Simulation summary

Cd₂MgSSe₂ (P3̄m1, trigonal) was studied in PBEsol, where its elastic constant C33 equals 117.9 GPa, its elastic constant C44 equals 38.72 GPa, its Poisson's ratio (Hill average) equals 0.281, its longitudinal speed of sound in a polycrystal equals 4.585 km/s, its transverse speed of sound in a polycrystal equals 2.530 km/s and its elastic Debye temperature equals 305.1 K.

Pd₂NiSn (P4/nmm, tetragonal) was studied in r2SCAN, where its elastic constant C33 equals 195.8 GPa, its elastic constant C44 equals 72.29 GPa, its Poisson's ratio (Hill average) equals 0.379, its longitudinal speed of sound in a polycrystal equals 4.623 km/s, its transverse speed of sound in a polycrystal equals 2.043 km/s and its elastic Debye temperature equals 279.1 K.

hexagonal ZrO was studied in PBEsol, where its elastic constant C33 equals 375.6 GPa, its elastic constant C44 equals 141.2 GPa, its Poisson's ratio (Hill average) equals 0.258, its longitudinal speed of sound in a polycrystal equals 7.341 km/s, its transverse speed of sound in a polycrystal equals 4.193 km/s and its elastic Debye temperature equals 596.0 K.

Within r2SCAN, Mg₂TaS₃ (P3̄m1, trigonal) is found to have an elastic constant C33 of 169.9 GPa, an elastic constant C44 of 78.07 GPa, a Poisson's ratio (Hill average) of 0.271, a longitudinal speed of sound in a polycrystal of 5.875 km/s, a transverse speed of sound in a polycrystal of 3.293 km/s and an elastic Debye temperature of 428.0 K.

Ta₂Co₃Cu (R3̄m, rhombohedral) was studied in r2SCAN, where its elastic constant C33 equals 446.6 GPa, its elastic constant C44 equals 105.0 GPa, its Poisson's ratio (Hill average) equals 0.288, its longitudinal speed of sound in a polycrystal equals 5.641 km/s, its transverse speed of sound in a polycrystal equals 3.077 km/s and its elastic Debye temperature equals 439.4 K.

Within PBEsol, Sb₂B₂P₃As (P3m1, trigonal) is found to have an elastic constant C33 of 125.6 GPa, an elastic constant C44 of 8.06 GPa and a Poisson's ratio (Hill average) of 0.311.

Within PBEsol, LuTi₃N₄ (P6₃/mmc, hexagonal) is found to have an elastic constant C33 of 500.3 GPa, an elastic constant C44 of 190.7 GPa, a Poisson's ratio (Hill average) of 0.222, a longitudinal speed of sound in a polycrystal of 8.104 km/s, a transverse speed of sound in a polycrystal of 4.842 km/s and an elastic Debye temperature of 739.1 K.

Within r²SCAN+rVV10, Ni₂Ga₂Se₅ (P3̄m1, trigonal) is found to have an elastic constant C33 of 59.32 GPa, an elastic constant C44 of 13.17 GPa and a Poisson's ratio (Hill average) of 0.276.

Within PBEsol, K₂SrO₂ (P3̄m1, trigonal) is found to have an elastic constant C33 of 1.27 GPa, an elastic constant C44 of 0.96 GPa and a Poisson's ratio (Hill average) of 0.216.

AlInSi₂Te₆ (P312, trigonal) was studied in PBEsol+D3, where its elastic constant C33 equals 39.06 GPa, its elastic constant C44 equals 11.95 GPa and its Poisson's ratio (Hill average) equals 0.258.

Within PBEsol, Na₂O (P4₂/mnm, tetragonal) is found to have an elastic constant C33 of 93.87 GPa, an elastic constant C44 of 25.64 GPa and a Poisson's ratio (Hill average) of 0.294.

Ca₃PBrCl₂ (P4/mmm, tetragonal) was studied in PBEsol, where its elastic constant C33 equals 105.5 GPa, its elastic constant C44 equals 20.63 GPa, its Poisson's ratio (Hill average) equals 0.233, its longitudinal speed of sound in a polycrystal equals 5.402 km/s, its transverse speed of sound in a polycrystal equals 3.188 km/s and its elastic Debye temperature equals 353.5 K.